Cl₆MnNaPu [#163] was studied in r2SCAN+U, where its electrons per atom (filled shells, Mn 3d) equals 5.2, its band centre from the valence band top (filled shells, Mn 3d) equals -3.37 eV, its electrons per atom (filled shells, Pu 6d) equals 1.8, its electrons per atom (filled shells, Pu 5f) equals 5.2, its band centre from the valence band top (filled shells, Pu 5f) equals -0.55 eV and its electrons per atom (filled shells, Cl 3p) equals 5.5.
C₈H₁₄ClN₃O₄S [#4] was studied in r2SCAN+rVV10, where its formation energy equals -0.42 eV per atom.